Computed values

gas-phase oxidative addition of H2 to [Rh(acac)(cod)] to give [RhH2(acac)(cod)], acac: acetylacetonate, cod: 1,5-cyclooctadiene by transition-state theory with Eckart tunneling on r2SCAN-D4//ωB97X-D3(BJ) (remark: the same calculation in ωB97M-V missed its lab check on rates; may be far slower at low pressure) => log10 of the bimolecular rate constant in cm³/(molecule·s) at 100 °C (high-pressure limit) -21.8, log10 of the bimolecular rate constant in cm³/(molecule·s) at 200 °C (high-pressure limit) -19.7, log10 of the bimolecular rate constant in cm³/(molecule·s) at 300 °C (high-pressure limit) -18.3, log10 of the bimolecular rate constant in cm³/(molecule·s) at 400 °C (high-pressure limit) -17.4
homogeneous gas reaction MoO2I2 + Si2H6 → MoO(SiH3O)(SiH3)I2 (addition route) by transition-state theory with Eckart tunneling on PW6B95-D3(BJ)//ωB97X-D3(BJ) (remark: not checked against measurements; may be far slower at low pressure) => log10 of the bimolecular rate constant in cm³/(molecule·s) at 100 °C (high-pressure limit) -31.1, log10 of the bimolecular rate constant in cm³/(molecule·s) at 200 °C (high-pressure limit) -27.7, log10 of the bimolecular rate constant in cm³/(molecule·s) at 300 °C (high-pressure limit) -25.5, log10 of the bimolecular rate constant in cm³/(molecule·s) at 400 °C (high-pressure limit) -23.9
the gas-phase protolysis TaCl5 + HCOOH → Ta(HCOO)Cl4 + HCl by transition-state theory with Eckart tunneling on PW6B95-D3(BJ)//ωB97X-D3(BJ) (remark: the same calculation in ωB97M-V missed its lab check on rates) => log10 of the bimolecular rate constant in cm³/(molecule·s) at 100 °C (high-pressure limit) -13.9, log10 of the bimolecular rate constant in cm³/(molecule·s) at 200 °C (high-pressure limit) -13.7, log10 of the bimolecular rate constant in cm³/(molecule·s) at 300 °C (high-pressure limit) -13.6, log10 of the bimolecular rate constant in cm³/(molecule·s) at 400 °C (high-pressure limit) -13.5
the gas-phase ligand exchange MoF6 + Al(CH3)3 → Mo(CH3)F5 + Al(CH3)2F by transition-state theory with Eckart tunneling on PW6B95-D3(BJ)//ωB97X-D3(BJ) (remark: not checked against measurements) => log10 of the bimolecular rate constant in cm³/(molecule·s) at 100 °C (high-pressure limit) -14.3, log10 of the bimolecular rate constant in cm³/(molecule·s) at 200 °C (high-pressure limit) -14.3, log10 of the bimolecular rate constant in cm³/(molecule·s) at 300 °C (high-pressure limit) -14.2, log10 of the bimolecular rate constant in cm³/(molecule·s) at 400 °C (high-pressure limit) -14.2
vapor-phase conversion of SiCl4 and BH3 into SiHCl3 and BH2Cl by exchange of ligands by transition-state theory with Eckart tunneling on r2SCAN-D4//ωB97X-D3(BJ) (remark: not checked against measurements) => log10 of the bimolecular rate constant in cm³/(molecule·s) at 100 °C (high-pressure limit) -19.7, log10 of the bimolecular rate constant in cm³/(molecule·s) at 200 °C (high-pressure limit) -18.3, log10 of the bimolecular rate constant in cm³/(molecule·s) at 300 °C (high-pressure limit) -17.3, log10 of the bimolecular rate constant in cm³/(molecule·s) at 400 °C (high-pressure limit) -16.6
gas-phase reaction between NbF5 and atomic H yielding NbF4 and HF by abstraction by transition-state theory with Eckart tunneling on PW6B95-D3(BJ)//ωB97X-D3(BJ) (remark: not checked against measurements) => log10 of the bimolecular rate constant in cm³/(molecule·s) at 100 °C (high-pressure limit) -18.3, log10 of the bimolecular rate constant in cm³/(molecule·s) at 200 °C (high-pressure limit) -16.6, log10 of the bimolecular rate constant in cm³/(molecule·s) at 300 °C (high-pressure limit) -15.5, log10 of the bimolecular rate constant in cm³/(molecule·s) at 400 °C (high-pressure limit) -14.8
the gas-phase insertion SiCl(CH3)3 + SiH2 → CH3Si(CH3)2SiH2Cl by transition-state theory with Eckart tunneling on CCSD(T)//ωB97X-D3(BJ) (remark: the same calculation in ωB97M-V missed its lab check on rates; overstated, as the saddle lies below the reactants; may be far slower at low pressure) => log10 of the bimolecular rate constant in cm³/(molecule·s) at 100 °C (high-pressure limit) -14.8, log10 of the bimolecular rate constant in cm³/(molecule·s) at 200 °C (high-pressure limit) -14.7, log10 of the bimolecular rate constant in cm³/(molecule·s) at 300 °C (high-pressure limit) -14.5, log10 of the bimolecular rate constant in cm³/(molecule·s) at 400 °C (high-pressure limit) -14.4
gas-phase reaction WF6 + Si(OCH3)(OSiH3)3 → W(CH3O)F5 + SiF(OSiH3)3, second reactant: a molecular model of a methoxy group; surface modeled: silica by transition-state theory with Eckart tunneling on r2SCAN-D4//ωB97X-D3(BJ) (remark: not checked against measurements; part of the path wasn't followed, so the barrier may be higher) => log10 of the bimolecular rate constant in cm³/(molecule·s) at 100 °C (high-pressure limit) -24.3, log10 of the bimolecular rate constant in cm³/(molecule·s) at 200 °C (high-pressure limit) -22.7, log10 of the bimolecular rate constant in cm³/(molecule·s) at 300 °C (high-pressure limit) -21.6, log10 of the bimolecular rate constant in cm³/(molecule·s) at 400 °C (high-pressure limit) -20.9
gas-phase reaction Zr(N(CH3)2)4 + cyclo[CH2SiH2CH2SiH2] → Zr(CH2SiH2CH2SiH2N(CH3)2)(N(CH3)2)3, second reactant: a molecular model of a carbosilane ring of two Si; surface modeled: a low-k organosilicate by transition-state theory with Eckart tunneling on r2SCAN-D4//ωB97X-D3(BJ) (remark: not checked against measurements; another of the model's groups binds in the highest saddle, which may lie too low) => log10 of the bimolecular rate constant in cm³/(molecule·s) at 100 °C (high-pressure limit) -22.6, log10 of the bimolecular rate constant in cm³/(molecule·s) at 200 °C (high-pressure limit) -21.4, log10 of the bimolecular rate constant in cm³/(molecule·s) at 300 °C (high-pressure limit) -20.5, log10 of the bimolecular rate constant in cm³/(molecule·s) at 400 °C (high-pressure limit) -19.9
gas-phase formation of MoClF4 and HF from MoF5 and HCl by protonolysis by transition-state theory with Eckart tunneling on CCSD(T)//ωB97X-D3(BJ) (remark: the same calculation in ωB97M-V missed its lab check on rates; its basis overbinds saddles with such heavy atoms, so the barrier is probably too low) => log10 of the bimolecular rate constant in cm³/(molecule·s) at 100 °C (high-pressure limit) -14.3, log10 of the bimolecular rate constant in cm³/(molecule·s) at 200 °C (high-pressure limit) -14.1, log10 of the bimolecular rate constant in cm³/(molecule·s) at 300 °C (high-pressure limit) -14.0, log10 of the bimolecular rate constant in cm³/(molecule·s) at 400 °C (high-pressure limit) -13.8
bimolecular oxidative-addition reaction between MoCl4(g) and NH3(g) producing MoH(NH2)Cl4(g) by transition-state theory with Eckart tunneling on ωB97M-V//ωB97X-D3(BJ) (remark: this method missed its lab check on rates; needs a change of spin, so may be far slower; may be far slower at low pressure) => log10 k (k in cm³ molecule⁻¹ s⁻¹, 100 °C, singlet path, high-pressure limit) -39.1, log10 k (k in cm³ molecule⁻¹ s⁻¹, 200 °C, singlet path, high-pressure limit) -33.8, log10 k (k in cm³ molecule⁻¹ s⁻¹, 300 °C, singlet path, high-pressure limit) -30.2, log10 k (k in cm³ molecule⁻¹ s⁻¹, 400 °C, singlet path, high-pressure limit) -27.7
the gas-phase reaction SiCl3(CH2CH2CH3) + Si(OOH)(OSiH3)3 → Si(OSiH3)3(OOSiCl2(CH2CH2CH3)) + HCl, second reactant: a molecular model of a hydroperoxide; surface modeled: silica by transition-state theory with Eckart tunneling on PBE0-D3(BJ)//ωB97X-D3(BJ) (remark: not checked against measurements) => log10 of the bimolecular rate constant in cm³/(molecule·s) at 100 °C (high-pressure limit) -28.5, log10 of the bimolecular rate constant in cm³/(molecule·s) at 200 °C (high-pressure limit) -26.2, log10 of the bimolecular rate constant in cm³/(molecule·s) at 300 °C (high-pressure limit) -24.7, log10 of the bimolecular rate constant in cm³/(molecule·s) at 400 °C (high-pressure limit) -23.6
vapor-phase conversion of MoO2F2 and SiH2Cl2 into MoO2ClF and SiH2ClF by exchange of ligands by transition-state theory with Eckart tunneling on CCSD(T)//ωB97X-D3(BJ) (remark: not checked against measurements; its basis overbinds saddles with such heavy atoms, so the barrier is probably too low) => log10 of the bimolecular rate constant in cm³/(molecule·s) at 100 °C (high-pressure limit) -20.8, log10 of the bimolecular rate constant in cm³/(molecule·s) at 200 °C (high-pressure limit) -19.5, log10 of the bimolecular rate constant in cm³/(molecule·s) at 300 °C (high-pressure limit) -18.7, log10 of the bimolecular rate constant in cm³/(molecule·s) at 400 °C (high-pressure limit) -18.1
gas-phase protolysis Al(CH3CH(CH3)O)(CH3)2 + HCl → Al(CH3CH(CH3)O)(CH3)Cl + CH4 by transition-state theory with Eckart tunneling on PW6B95-D3(BJ)//ωB97X-D3(BJ) (remark: the same calculation in ωB97M-V missed its lab check on rates) => log10 of the bimolecular rate constant in cm³/(molecule·s) at 100 °C (high-pressure limit) -15.1, log10 of the bimolecular rate constant in cm³/(molecule·s) at 200 °C (high-pressure limit) -14.8, log10 of the bimolecular rate constant in cm³/(molecule·s) at 300 °C (high-pressure limit) -14.6, log10 of the bimolecular rate constant in cm³/(molecule·s) at 400 °C (high-pressure limit) -14.5
reaction of InCl3 with Si2H6 to form In(SiH3)Cl2 and SiH3Cl in the gas phase by transition-state theory with Eckart tunneling on CCSD(T)//ωB97X-D3(BJ) (remark: not checked against measurements; its basis overbinds saddles with such heavy atoms, so the barrier is probably too low) => log10 of the bimolecular rate constant in cm³/(molecule·s) at 100 °C (high-pressure limit) -29.9, log10 of the bimolecular rate constant in cm³/(molecule·s) at 200 °C (high-pressure limit) -26.6, log10 of the bimolecular rate constant in cm³/(molecule·s) at 300 °C (high-pressure limit) -24.4, log10 of the bimolecular rate constant in cm³/(molecule·s) at 400 °C (high-pressure limit) -22.8
vapor-phase conversion of Ga(CH3)3 and SiH2Cl2 into Ga(CH3)2Cl and SiH2ClCH3 by exchange of ligands by transition-state theory with Eckart tunneling on CCSD(T)//ωB97X-D3(BJ) (remark: not checked against measurements; its basis overbinds saddles with such heavy atoms, so the barrier is probably too low) => log10 of the bimolecular rate constant in cm³/(molecule·s) at 100 °C (high-pressure limit) -29.7, log10 of the bimolecular rate constant in cm³/(molecule·s) at 200 °C (high-pressure limit) -26.6, log10 of the bimolecular rate constant in cm³/(molecule·s) at 300 °C (high-pressure limit) -24.5, log10 of the bimolecular rate constant in cm³/(molecule·s) at 400 °C (high-pressure limit) -23.0
the gas-phase reaction Mo(CO)5 + SiH3OH → MoH(OSiH3)(CO)5, second reactant: a molecular model of a lone silanol, in its smallest model; surface modeled: silica by transition-state theory with Eckart tunneling on PBE0-D3(BJ)//ωB97X-D3(BJ) (remark: not checked against measurements) => log10 of the bimolecular rate constant in cm³/(molecule·s) at 100 °C (high-pressure limit) -26.4, log10 of the bimolecular rate constant in cm³/(molecule·s) at 200 °C (high-pressure limit) -23.9, log10 of the bimolecular rate constant in cm³/(molecule·s) at 300 °C (high-pressure limit) -22.2, log10 of the bimolecular rate constant in cm³/(molecule·s) at 400 °C (high-pressure limit) -21.0
reaction of WOCl4 with SiH4 to form WO(SiH3)Cl3 and HCl in the gas phase by transition-state theory with Eckart tunneling on CCSD(T)//ωB97X-D3(BJ) (ωB97X-V for some structures) (remark: not checked against measurements; its basis overbinds saddles with such heavy atoms, so the barrier is probably too low) => log10 of the bimolecular rate constant in cm³/(molecule·s) at 100 °C (high-pressure limit) -31.3, log10 of the bimolecular rate constant in cm³/(molecule·s) at 200 °C (high-pressure limit) -27.4, log10 of the bimolecular rate constant in cm³/(molecule·s) at 300 °C (high-pressure limit) -24.8, log10 of the bimolecular rate constant in cm³/(molecule·s) at 400 °C (high-pressure limit) -22.9
reaction of SnCl2 with Si2H6 to form Sn(SiH3)Cl and SiH3Cl in the gas phase by transition-state theory with Eckart tunneling on ωB97M-V//ωB97X-D3(BJ) (remark: not checked against measurements) => log10 of the bimolecular rate constant in cm³/(molecule·s) at 100 °C (high-pressure limit) -31.1, log10 of the bimolecular rate constant in cm³/(molecule·s) at 200 °C (high-pressure limit) -27.6, log10 of the bimolecular rate constant in cm³/(molecule·s) at 300 °C (high-pressure limit) -25.2, log10 of the bimolecular rate constant in cm³/(molecule·s) at 400 °C (high-pressure limit) -23.6
oxidative addition reaction [Ir(acac)] + H2O → [IrH(acac)(OH)] in the gas phase, acac: acetylacetonate by transition-state theory with Eckart tunneling on PBE0-D3(BJ)//ωB97X-D3(BJ) (remark: the same calculation in ωB97M-V missed its lab check on rates; in ωB97M-V at 300 °C it's limited by collisions, so only an upper bound; overstated, as the saddle lies below the reactants; may be far slower at low pressure) => log10 of the bimolecular rate constant in cm³/(molecule·s) at 100 °C (high-pressure limit) -9.3, log10 of the bimolecular rate constant in cm³/(molecule·s) at 200 °C (high-pressure limit) -9.2, log10 of the bimolecular rate constant in cm³/(molecule·s) at 300 °C (high-pressure limit) -9.2, log10 of the bimolecular rate constant in cm³/(molecule·s) at 400 °C (high-pressure limit) -9.2
gas-phase reaction MoOCl4 + Si(OOH)(OSiH3)3 → MoO(OOSi(OSiH3)3)Cl3 + HCl, second reactant: a molecular model of a hydroperoxide; surface modeled: silica by transition-state theory with Eckart tunneling on r2SCAN-D4//ωB97X-D3(BJ) (remark: not checked against measurements) => log10 of the bimolecular rate constant in cm³/(molecule·s) at 100 °C (high-pressure limit) -16.6, log10 of the bimolecular rate constant in cm³/(molecule·s) at 200 °C (high-pressure limit) -16.7, log10 of the bimolecular rate constant in cm³/(molecule·s) at 300 °C (high-pressure limit) -16.6, log10 of the bimolecular rate constant in cm³/(molecule·s) at 400 °C (high-pressure limit) -16.6
gas-phase abstraction Ru(C6H6)(chd) + NH2 → Ru(cyclo[CH2CHCHCHCHCH])(C6H6) + NH3, chd: 1,3-cyclohexadiene by transition-state theory with Eckart tunneling on r2SCAN-D4//ωB97X-D3(BJ) (remark: not checked against measurements) => log10 of the bimolecular rate constant in cm³/(molecule·s) at 100 °C (high-pressure limit) -12.7, log10 of the bimolecular rate constant in cm³/(molecule·s) at 200 °C (high-pressure limit) -12.9, log10 of the bimolecular rate constant in cm³/(molecule·s) at 300 °C (high-pressure limit) -12.9, log10 of the bimolecular rate constant in cm³/(molecule·s) at 400 °C (high-pressure limit) -13.0
the gas-phase protolysis WCl6 + CH3OH → W(CH3O)Cl5 + HCl by transition-state theory with Eckart tunneling on PW6B95-D3(BJ)//ωB97X-D3(BJ) (ωB97X-V for some structures) (remark: the same calculation in ωB97M-V missed its lab check on rates; part of the path wasn't followed, so the barrier may be higher) => log10 of the bimolecular rate constant in cm³/(molecule·s) at 100 °C (high-pressure limit) -23.7, log10 of the bimolecular rate constant in cm³/(molecule·s) at 200 °C (high-pressure limit) -21.6, log10 of the bimolecular rate constant in cm³/(molecule·s) at 300 °C (high-pressure limit) -20.1, log10 of the bimolecular rate constant in cm³/(molecule·s) at 400 °C (high-pressure limit) -19.1
gas-phase abstraction Rh(EtCp)(chd) + H → Rh(cyclo[C(CH2CH2)CHCHCHCH])(chd) + H2, chd: 1,3-cyclohexadiene by transition-state theory with Eckart tunneling on PW6B95-D3(BJ)//ωB97X-D3(BJ) (remark: not checked against measurements; the pair may be trapped as a complex) => log10 of the bimolecular rate constant in cm³/(molecule·s) at 100 °C (high-pressure limit) -15.1, log10 of the bimolecular rate constant in cm³/(molecule·s) at 200 °C (high-pressure limit) -14.3, log10 of the bimolecular rate constant in cm³/(molecule·s) at 300 °C (high-pressure limit) -13.7, log10 of the bimolecular rate constant in cm³/(molecule·s) at 400 °C (high-pressure limit) -13.2
gas-phase reaction between VOCl3 and atomic H yielding VOCl2 and HCl by abstraction by transition-state theory with Eckart tunneling on PBE0-D3(BJ)//ωB97X-D3(BJ) (remark: not checked against measurements; a lower saddle may exist) => log10 of the bimolecular rate constant in cm³/(molecule·s) at 100 °C (high-pressure limit) -10.9, log10 of the bimolecular rate constant in cm³/(molecule·s) at 200 °C (high-pressure limit) -10.6, log10 of the bimolecular rate constant in cm³/(molecule·s) at 300 °C (high-pressure limit) -10.4, log10 of the bimolecular rate constant in cm³/(molecule·s) at 400 °C (high-pressure limit) -10.3
homogeneous gas reaction RuO4 + SiH2Cl2 → RuO3(SiH2ClO)Cl (addition route) by transition-state theory with Eckart tunneling on ωB97M-V//ωB97X-D3(BJ) (remark: not checked against measurements; may be far slower at low pressure) => log10 of the bimolecular rate constant in cm³/(molecule·s) at 100 °C (high-pressure limit) -30.7, log10 of the bimolecular rate constant in cm³/(molecule·s) at 200 °C (high-pressure limit) -27.2, log10 of the bimolecular rate constant in cm³/(molecule·s) at 300 °C (high-pressure limit) -24.8, log10 of the bimolecular rate constant in cm³/(molecule·s) at 400 °C (high-pressure limit) -23.1
the gas-phase protolysis Pt(MeCp)(CH3)3 + HCl → Pt(MeCp)(CH3)2Cl + CH4 by transition-state theory with Eckart tunneling on PBE0-D3(BJ)//ωB97X-D3(BJ) (remark: the same calculation in ωB97M-V missed its lab check on rates) => log10 of the bimolecular rate constant in cm³/(molecule·s) at 100 °C (high-pressure limit) -29.1, log10 of the bimolecular rate constant in cm³/(molecule·s) at 200 °C (high-pressure limit) -25.8, log10 of the bimolecular rate constant in cm³/(molecule·s) at 300 °C (high-pressure limit) -23.7, log10 of the bimolecular rate constant in cm³/(molecule·s) at 400 °C (high-pressure limit) -22.1
gas-phase formation of SiCl3N(CH3)2 and HCl from SiCl4 and HN(CH3)2 by protonolysis by transition-state theory with Eckart tunneling on r2SCAN-D4//ωB97X-D3(BJ) (remark: the same calculation in ωB97M-V missed its lab check on rates) => log10 of the bimolecular rate constant in cm³/(molecule·s) at 100 °C (high-pressure limit) -19.1, log10 of the bimolecular rate constant in cm³/(molecule·s) at 200 °C (high-pressure limit) -18.1, log10 of the bimolecular rate constant in cm³/(molecule·s) at 300 °C (high-pressure limit) -17.5, log10 of the bimolecular rate constant in cm³/(molecule·s) at 400 °C (high-pressure limit) -17.0
gas-phase abstraction from NbCl5 by CH3 to form NbCl4 and CH3Cl by transition-state theory with Eckart tunneling on PBE0-D3(BJ)//ωB97X-D3(BJ) (remark: not checked against measurements) => log10 of the bimolecular rate constant in cm³/(molecule·s) at 100 °C (high-pressure limit) -13.7, log10 of the bimolecular rate constant in cm³/(molecule·s) at 200 °C (high-pressure limit) -13.4, log10 of the bimolecular rate constant in cm³/(molecule·s) at 300 °C (high-pressure limit) -13.2, log10 of the bimolecular rate constant in cm³/(molecule·s) at 400 °C (high-pressure limit) -13.0
the gas-phase abstraction MoOCl3 + H → MoOCl2 + HCl by transition-state theory with Eckart tunneling on PW6B95-D3(BJ)//ωB97X-D3(BJ) (remark: not checked against measurements) => log10 of the bimolecular rate constant in cm³/(molecule·s) at 100 °C (high-pressure limit) -12.4, log10 of the bimolecular rate constant in cm³/(molecule·s) at 200 °C (high-pressure limit) -12.0, log10 of the bimolecular rate constant in cm³/(molecule·s) at 300 °C (high-pressure limit) -11.7, log10 of the bimolecular rate constant in cm³/(molecule·s) at 400 °C (high-pressure limit) -11.5
gas-phase reaction SiCl(CH3)3 + cyclo[NHSiH2NHSiH2] → Si(CH3)3(cyclo[NSiH2NHSiH2]) + HCl, second reactant: a molecular model of a silazane ring of two Si; surface modeled: silicon nitride by transition-state theory with Eckart tunneling on ωB97M-V//ωB97X-D3(BJ) (remark: not checked against measurements; a structure keeps a stray imaginary mode) => log10 of the bimolecular rate constant in cm³/(molecule·s) at 100 °C (high-pressure limit) -30.7, log10 of the bimolecular rate constant in cm³/(molecule·s) at 200 °C (high-pressure limit) -27.5, log10 of the bimolecular rate constant in cm³/(molecule·s) at 300 °C (high-pressure limit) -25.4, log10 of the bimolecular rate constant in cm³/(molecule·s) at 400 °C (high-pressure limit) -23.9
gas-phase reaction HF + Si(OCH3)(OSiH3)3 → CH3OH + SiF(OSiH3)3, second reactant: a molecular model of a methoxy group; surface modeled: silica by transition-state theory with Eckart tunneling on r2SCAN-D4//ωB97X-D3(BJ) (remark: not checked against measurements) => log10 of the bimolecular rate constant in cm³/(molecule·s) at 100 °C (high-pressure limit) -21.2, log10 of the bimolecular rate constant in cm³/(molecule·s) at 200 °C (high-pressure limit) -19.7, log10 of the bimolecular rate constant in cm³/(molecule·s) at 300 °C (high-pressure limit) -18.8, log10 of the bimolecular rate constant in cm³/(molecule·s) at 400 °C (high-pressure limit) -18.0